Simulation summary

cubic boron monoarsenide (F-43m), Y substituting for B, neutral, off-site Y, vacancy–interstitial-like, defect concentration 1×10²⁰ cm⁻³; HSE06 (partly with r2SCAN force constants) + T-matrix and Boltzmann transport (remark: the same calculation in r2SCAN missed its lab check; from a small supercell, whose images affect the defect strongly); mean phonon-defect scattering rate from the mass change alone (1.5 THz): 0.28 ns⁻¹; mean phonon-defect scattering rate from the mass change alone (2 THz): 1.0 ns⁻¹; mean phonon-defect scattering rate from the mass change alone (3 THz): 11 ns⁻¹; mean phonon-defect scattering rate from the mass change alone (4 THz): 76 ns⁻¹; mean phonon-defect scattering rate from the mass change alone (6 THz): 30 ns⁻¹; mean phonon-defect scattering rate from the mass change alone (8 THz): 25 ns⁻¹
α-aluminum(III) oxide, W substituting for Al, charge state 0, 3 unpaired spins, defect concentration 1e20 cm⁻³; HSE06 (partly with r2SCAN force constants) + T-matrix and Boltzmann transport (remark: the same calculation in r2SCAN missed its lab check; leaves out scattering by the defect's spin or reorientation); mean phonon-defect scattering rate from the mass change alone (2 THz): 4.4 ns⁻¹; mean phonon-defect scattering rate from the mass change alone (3 THz): 73 ns⁻¹; mean phonon-defect scattering rate from the mass change alone (4 THz): 550 ns⁻¹; mean phonon-defect scattering rate from the mass change alone (6 THz): 83 ns⁻¹; mean phonon-defect scattering rate from the mass change alone (8 THz): 68 ns⁻¹; mean phonon-defect scattering rate from the mass change alone (12 THz): 42 ns⁻¹
4H-carborundum, Mg substituting for C, 4H host, 1×10²⁰ cm⁻³ of uncharged defects, Mg shifted off the k-type C site, akin to an interstitial next to a vacancy; HSE06 (partly with r2SCAN force constants) + T-matrix and Boltzmann transport (remark: the same calculation in r2SCAN missed its lab check; from a small supercell, whose images affect the defect strongly); mean phonon-defect scattering rate from the mass change alone (2 THz): 0.014 ns⁻¹; mean phonon-defect scattering rate from the mass change alone (3 THz): 0.074 ns⁻¹; mean phonon-defect scattering rate from the mass change alone (4 THz): 0.25 ns⁻¹; mean phonon-defect scattering rate from the mass change alone (6 THz): 1.8 ns⁻¹; mean phonon-defect scattering rate from the mass change alone (8 THz): 8.9 ns⁻¹; mean phonon-defect scattering rate from the mass change alone (12 THz): 8.1 ns⁻¹
zincite (zinc monoxide), As substituting for O, charge 0, 1 unpaired e⁻, defect conc. 1E20/cm³; HSE06 (partly with r2SCAN force constants) + T-matrix and Boltzmann transport (remark: the same calculation in r2SCAN missed its lab check; leaves out scattering by the defect's spin or reorientation; the longest shear waves are probably too slow); mean phonon-defect scattering rate from the mass change alone (0.5 THz): 0.0088 ns⁻¹; mean phonon-defect scattering rate from the mass change alone (1 THz): 0.14 ns⁻¹
B1 magnesium monoxide, Sb substituting for Mg, q = +3, n_def = 1 × 10²⁰ cm⁻³, no scattering by free carriers; r2SCAN + T-matrix and Boltzmann transport (remark: this method missed its lab check on dopants that give free carriers); mean phonon-defect scattering rate from the mass change alone (2 THz): 2.4 ns⁻¹; mean phonon-defect scattering rate from the mass change alone (3 THz): 32 ns⁻¹; mean phonon-defect scattering rate from the mass change alone (4 THz): 400 ns⁻¹; mean phonon-defect scattering rate from the mass change alone (6 THz): 68 ns⁻¹; mean phonon-defect scattering rate from the mass change alone (8 THz): 29 ns⁻¹; mean phonon-defect scattering rate from the mass change alone (12 THz): 21 ns⁻¹
zinc blende gallium monoarsenide, O substituting for As, q = +1, n_def = 1 × 10²⁰ cm⁻³, no scattering by free carriers; PBEsol (partly with r2SCAN force constants) + T-matrix and Boltzmann transport (remark: the same calculation in r2SCAN missed its lab check on dopants that give free carriers); mean phonon-defect scattering rate from the mass change alone (0.5 THz): 0.0093 ns⁻¹; mean phonon-defect scattering rate from the mass change alone (1 THz): 0.16 ns⁻¹; mean phonon-defect scattering rate from the mass change alone (1.5 THz): 1.1 ns⁻¹; mean phonon-defect scattering rate from the mass change alone (2 THz): 5.6 ns⁻¹; mean phonon-defect scattering rate from the mass change alone (3 THz): 23 ns⁻¹; mean phonon-defect scattering rate from the mass change alone (4 THz): 6.6 ns⁻¹
beta-gallium sesquioxide (C2/m), Ca substituting for Ga, Ga_oct site, charge state -1, n_def = 1 × 10²⁰ cm⁻³, scattering by free carriers not included; HSE06 (partly with r2SCAN force constants) + T-matrix and Boltzmann transport (remark: the same calculation in r2SCAN missed its lab check on dopants that give free carriers); mean phonon-defect scattering rate from the mass change alone (1.5 THz): 0.072 ns⁻¹; mean phonon-defect scattering rate from the mass change alone (2 THz): 0.26 ns⁻¹; mean phonon-defect scattering rate from the mass change alone (3 THz): 1.2 ns⁻¹; mean phonon-defect scattering rate from the mass change alone (4 THz): 8.1 ns⁻¹; mean phonon-defect scattering rate from the mass change alone (6 THz): 24 ns⁻¹
diamond cubic elemental silicon, substitutional Gd impurity, 1×10²⁰ cm⁻³ defects in the +1 charge state, Gd displaced from the lattice site on relaxation, without phonon–carrier scattering; HSE06 (partly with r2SCAN force constants) + T-matrix and Boltzmann transport (remark: the same calculation in r2SCAN missed its lab check on dopants that give free carriers; from a small supercell, whose images affect the defect strongly); mean phonon-defect scattering rate from the mass change alone (1 THz): 0.70 ns⁻¹; mean phonon-defect scattering rate from the mass change alone (1.5 THz): 5.5 ns⁻¹; mean phonon-defect scattering rate from the mass change alone (2 THz): 41 ns⁻¹; mean phonon-defect scattering rate from the mass change alone (3 THz): 260 ns⁻¹; mean phonon-defect scattering rate from the mass change alone (4 THz): 81 ns⁻¹; mean phonon-defect scattering rate from the mass change alone (6 THz): 69 ns⁻¹
zinc blende boron monophosphide (F-43m), Cl substituting for P, q = +2, n_def = 1 × 10²⁰ cm⁻³, no scattering by free carriers; PBEsol (partly with r2SCAN force constants) + T-matrix and Boltzmann transport (remark: the same calculation in r2SCAN missed its lab check on dopants that give free carriers; from a small supercell, whose images affect the defect strongly); mean phonon-defect scattering rate from the mass change alone (1.5 THz): 0.00080 ns⁻¹; mean phonon-defect scattering rate from the mass change alone (2 THz): 0.0026 ns⁻¹; mean phonon-defect scattering rate from the mass change alone (3 THz): 0.015 ns⁻¹; mean phonon-defect scattering rate from the mass change alone (4 THz): 0.056 ns⁻¹; mean phonon-defect scattering rate from the mass change alone (6 THz): 0.61 ns⁻¹; mean phonon-defect scattering rate from the mass change alone (8 THz): 2.7 ns⁻¹
diamond-cubic germanium (Fd-3m), substitutional Re impurity, q = -1, n_def = 1 × 10²⁰ cm⁻³, no scattering by free carriers; PBEsol (partly with r2SCAN force constants) + T-matrix and Boltzmann transport (remark: the same calculation in r2SCAN missed its lab check on dopants that give free carriers; the host's gap nearly or wholly closes in this functional); mean phonon-defect scattering rate from the mass change alone (0.5 THz): 0.037 ns⁻¹; mean phonon-defect scattering rate from the mass change alone (1 THz): 0.97 ns⁻¹; mean phonon-defect scattering rate from the mass change alone (1.5 THz): 25 ns⁻¹; mean phonon-defect scattering rate from the mass change alone (2 THz): 40 ns⁻¹; mean phonon-defect scattering rate from the mass change alone (3 THz): 20 ns⁻¹; mean phonon-defect scattering rate from the mass change alone (4 THz): 13 ns⁻¹
wurtzite aluminium nitride, In substituting for Al, neutral charge state, defect density 1×10²⁰ cm⁻³; HSE06 (partly with r2SCAN force constants) + T-matrix and Boltzmann transport (remark: the same calculation in r2SCAN missed its lab check); mean phonon-defect scattering rate from the mass change alone (2 THz): 1.7 ns⁻¹; mean phonon-defect scattering rate from the mass change alone (3 THz): 15 ns⁻¹; mean phonon-defect scattering rate from the mass change alone (4 THz): 130 ns⁻¹; mean phonon-defect scattering rate from the mass change alone (6 THz): 150 ns⁻¹; mean phonon-defect scattering rate from the mass change alone (8 THz): 60 ns⁻¹; mean phonon-defect scattering rate from the mass change alone (12 THz): 68 ns⁻¹
β-trisilicon tetranitride, H substituting for N, N site at Wyckoff position 2c (3-fold axis), charge state 0, relaxed geometry with off-site H, defect density 1e20 cm⁻³; r2SCAN + T-matrix and Boltzmann transport (remark: this method missed its lab check; this method makes the pure crystal's conductivity far too high; rough, as an atom is too loosely held to be harmonic); mean phonon-defect scattering rate from the mass change alone (2 THz): 0.026 ns⁻¹; mean phonon-defect scattering rate from the mass change alone (3 THz): 0.17 ns⁻¹; mean phonon-defect scattering rate from the mass change alone (4 THz): 0.33 ns⁻¹; mean phonon-defect scattering rate from the mass change alone (6 THz): 2.1 ns⁻¹; mean phonon-defect scattering rate from the mass change alone (8 THz): 9.1 ns⁻¹; mean phonon-defect scattering rate from the mass change alone (12 THz): 16 ns⁻¹
AlSb (F-43m), B on Al's site, neutral, 1e20 defects/cm³; PBEsol (partly with r2SCAN force constants) + T-matrix and Boltzmann transport (remark: the same calculation in r2SCAN missed its lab check); mean phonon-defect scattering rate from the mass change alone (0.5 THz): 0.0015 ns⁻¹; mean phonon-defect scattering rate from the mass change alone (1 THz): 0.031 ns⁻¹; mean phonon-defect scattering rate from the mass change alone (1.5 THz): 0.41 ns⁻¹; mean phonon-defect scattering rate from the mass change alone (2 THz): 1.7 ns⁻¹; mean phonon-defect scattering rate from the mass change alone (3 THz): 0.96 ns⁻¹
tetragonal germanium(IV) oxide, Sb substituting for Ge, q = +1, n_def = 1 × 10²⁰ cm⁻³, no scattering by free carriers; r2SCAN + T-matrix and Boltzmann transport (remark: this method missed its lab check on dopants that give free carriers); mean phonon-defect scattering rate from the mass change alone (1.5 THz): 0.079 ns⁻¹; mean phonon-defect scattering rate from the mass change alone (2 THz): 0.28 ns⁻¹; mean phonon-defect scattering rate from the mass change alone (3 THz): 2.2 ns⁻¹; mean phonon-defect scattering rate from the mass change alone (4 THz): 18 ns⁻¹; mean phonon-defect scattering rate from the mass change alone (6 THz): 28 ns⁻¹; mean phonon-defect scattering rate from the mass change alone (8 THz): 17 ns⁻¹
bixbyite In2O3 (Ia-3), V on In's site, C2-symmetric In site, charge +2, no free-carrier scattering, 1e20 defects/cm³; PBEsol (partly with r2SCAN force constants) + T-matrix and Boltzmann transport (remark: the same calculation in r2SCAN missed its lab check on dopants that give free carriers); mean phonon-defect scattering rate from the mass change alone (0.5 THz): 0.0052 ns⁻¹; mean phonon-defect scattering rate from the mass change alone (1 THz): 0.079 ns⁻¹; mean phonon-defect scattering rate from the mass change alone (1.5 THz): 0.39 ns⁻¹; mean phonon-defect scattering rate from the mass change alone (2 THz): 1.2 ns⁻¹; mean phonon-defect scattering rate from the mass change alone (3 THz): 6.4 ns⁻¹; mean phonon-defect scattering rate from the mass change alone (4 THz): 24 ns⁻¹
gallium(III) antimonide-I, Si substituting for Ga, q = +1, n_def = 1 × 10²⁰ cm⁻³, no scattering by free carriers; PBEsol (partly with r2SCAN force constants) + T-matrix and Boltzmann transport (remark: the same calculation in r2SCAN missed its lab check on dopants that give free carriers; the host's gap nearly or wholly closes in this functional); mean phonon-defect scattering rate from the mass change alone (0.5 THz): 0.0080 ns⁻¹; mean phonon-defect scattering rate from the mass change alone (1 THz): 0.19 ns⁻¹; mean phonon-defect scattering rate from the mass change alone (1.5 THz): 3.2 ns⁻¹; mean phonon-defect scattering rate from the mass change alone (2 THz): 7.9 ns⁻¹; mean phonon-defect scattering rate from the mass change alone (3 THz): 1.2 ns⁻¹
zinc blende aluminum monophosphide, Ta substituting for Al, charge state 0, 2 unpaired spins, defect concentration 1e20 cm⁻³; HSE06 (partly with r2SCAN force constants) + T-matrix and Boltzmann transport (remark: the same calculation in r2SCAN missed its lab check; leaves out scattering by the defect's spin or reorientation); mean phonon-defect scattering rate from the mass change alone (1 THz): 1.6 ns⁻¹; mean phonon-defect scattering rate from the mass change alone (1.5 THz): 17 ns⁻¹; mean phonon-defect scattering rate from the mass change alone (2 THz): 260 ns⁻¹; mean phonon-defect scattering rate from the mass change alone (3 THz): 110 ns⁻¹; mean phonon-defect scattering rate from the mass change alone (4 THz): 65 ns⁻¹; mean phonon-defect scattering rate from the mass change alone (6 THz): 65 ns⁻¹
BN (F-43m), Cu on B's site, charge -2, no free-carrier scattering, 1e20 defects/cm³; r2SCAN + T-matrix and Boltzmann transport (remark: this method missed its lab check on dopants that give free carriers); mean phonon-defect scattering rate from the mass change alone (3 THz): 0.49 ns⁻¹; mean phonon-defect scattering rate from the mass change alone (4 THz): 1.9 ns⁻¹; mean phonon-defect scattering rate from the mass change alone (6 THz): 20 ns⁻¹; mean phonon-defect scattering rate from the mass change alone (8 THz): 240 ns⁻¹; mean phonon-defect scattering rate from the mass change alone (12 THz): 130 ns⁻¹; mean phonon-defect scattering rate from the mass change alone (16 THz): 66 ns⁻¹
zinc blende aluminium arsenide (F-43m), Mo substituting for Al, q = +1, S = 2/2, without phonon–carrier scattering, n_def = 1×10²⁰ cm⁻³; HSE06 (partly with r2SCAN force constants) + T-matrix and Boltzmann transport (remark: the same calculation in r2SCAN missed its lab check on dopants that give free carriers; leaves out scattering by the defect's spin or reorientation); mean phonon-defect scattering rate from the mass change alone (0.5 THz): 0.014 ns⁻¹; mean phonon-defect scattering rate from the mass change alone (1 THz): 0.29 ns⁻¹; mean phonon-defect scattering rate from the mass change alone (1.5 THz): 2.4 ns⁻¹; mean phonon-defect scattering rate from the mass change alone (2 THz): 20 ns⁻¹; mean phonon-defect scattering rate from the mass change alone (3 THz): 38 ns⁻¹; mean phonon-defect scattering rate from the mass change alone (4 THz): 23 ns⁻¹
wurtzite beryllium monoxide, B substituting for Be, 1×10²⁰ cm⁻³ defects in the -1 charge state, B displaced from the lattice site on relaxation, without phonon–carrier scattering; r2SCAN + T-matrix and Boltzmann transport (remark: this method missed its lab check on dopants that give free carriers); mean phonon-defect scattering rate from the mass change alone (3 THz): 0.0019 ns⁻¹; mean phonon-defect scattering rate from the mass change alone (4 THz): 0.0062 ns⁻¹; mean phonon-defect scattering rate from the mass change alone (6 THz): 0.035 ns⁻¹; mean phonon-defect scattering rate from the mass change alone (8 THz): 0.13 ns⁻¹; mean phonon-defect scattering rate from the mass change alone (12 THz): 1.1 ns⁻¹; mean phonon-defect scattering rate from the mass change alone (16 THz): 1.2 ns⁻¹
C (Fd-3m), Mo on C's site, neutral, 2 unpaired electrons, 1e20 defects/cm³; r2SCAN + T-matrix and Boltzmann transport (remark: this method missed its lab check; leaves out scattering by the defect's spin or reorientation); mean phonon-defect scattering rate from the mass change alone (4 THz): 3.3 ns⁻¹; mean phonon-defect scattering rate from the mass change alone (6 THz): 40 ns⁻¹; mean phonon-defect scattering rate from the mass change alone (8 THz): 610 ns⁻¹; mean phonon-defect scattering rate from the mass change alone (12 THz): 140 ns⁻¹; mean phonon-defect scattering rate from the mass change alone (16 THz): 65 ns⁻¹; mean phonon-defect scattering rate from the mass change alone (24 THz): 76 ns⁻¹
zinc blende indium monophosphide, Se substituting for P, q = +1, n_def = 1 × 10²⁰ cm⁻³, no scattering by free carriers; PBEsol (partly with r2SCAN force constants) + T-matrix and Boltzmann transport (remark: the same calculation in r2SCAN missed its lab check on dopants that give free carriers); mean phonon-defect scattering rate from the mass change alone (0.5 THz): 0.011 ns⁻¹; mean phonon-defect scattering rate from the mass change alone (1 THz): 0.27 ns⁻¹; mean phonon-defect scattering rate from the mass change alone (1.5 THz): 4.2 ns⁻¹; mean phonon-defect scattering rate from the mass change alone (2 THz): 5.4 ns⁻¹; mean phonon-defect scattering rate from the mass change alone (3 THz): 0.71 ns⁻¹
3C-gallium monophosphide, Si substituting for Ga, q = +1, n_def = 1 × 10²⁰ cm⁻³, no scattering by free carriers; HSE06 (partly with r2SCAN force constants) + T-matrix and Boltzmann transport (remark: the same calculation in r2SCAN missed its lab check on dopants that give free carriers); mean phonon-defect scattering rate from the mass change alone (0.5 THz): 0.0031 ns⁻¹; mean phonon-defect scattering rate from the mass change alone (1 THz): 0.052 ns⁻¹; mean phonon-defect scattering rate from the mass change alone (1.5 THz): 0.29 ns⁻¹; mean phonon-defect scattering rate from the mass change alone (2 THz): 1.1 ns⁻¹; mean phonon-defect scattering rate from the mass change alone (3 THz): 11 ns⁻¹
rhombohedral IGZO (R3m), Sb substituting for Ga, ordered cell, neutral defect density 1e20 cm⁻³; PBEsol (partly with r2SCAN force constants) + T-matrix and Boltzmann transport (remark: the same calculation in r2SCAN missed its lab check; the real, disordered material conducts heat much less well); mean phonon-defect scattering rate from the mass change alone (0.5 THz): 0.0035 ns⁻¹; mean phonon-defect scattering rate from the mass change alone (1 THz): 0.058 ns⁻¹; mean phonon-defect scattering rate from the mass change alone (1.5 THz): 0.34 ns⁻¹; mean phonon-defect scattering rate from the mass change alone (2 THz): 1.2 ns⁻¹; mean phonon-defect scattering rate from the mass change alone (3 THz): 3.3 ns⁻¹; mean phonon-defect scattering rate from the mass change alone (4 THz): 28 ns⁻¹